When Sr₃Ta₆Si₄O₂₆ (P6̄2m) is calculated with r²SCAN (remark: signs depend on the cell's orientation), the piezoelectric strain coefficient d11 is -6.4 pC/N.
We ran r²SCAN+rVV10 on Tl3AsS4 (Pnma) (at 300 K) and found that its upper cut-off frequency enclosing 50% of the integrated spectral thermal conductivity κ(ω) is 17 cm⁻¹ and its upper cut-off frequency enclosing 90% of the integrated spectral thermal conductivity κ(ω) is 63 cm⁻¹.
When hole carriers in LiAsF₆ (R3̄) is calculated with HSE06 with spin–orbit coupling (remark: The holes are so heavy that they may hop rather than move in bands, which the calculation assumes), the highest power factor normalised by the relaxation time at 300 K is 9.8 ×10¹⁰ W/(m K² s), the highest power factor normalised by the relaxation time at 600 K is 7.8 ×10¹⁰ W/(m K² s) and the highest power factor normalised by the relaxation time at 900 K is 6.9 ×10¹⁰ W/(m K² s).
When Al2BiSb (I-42d) is calculated with r²SCAN, the refractive index n⊥ for polarisation normal to c is 3.465 and the index of refraction for c-polarized light is 3.465.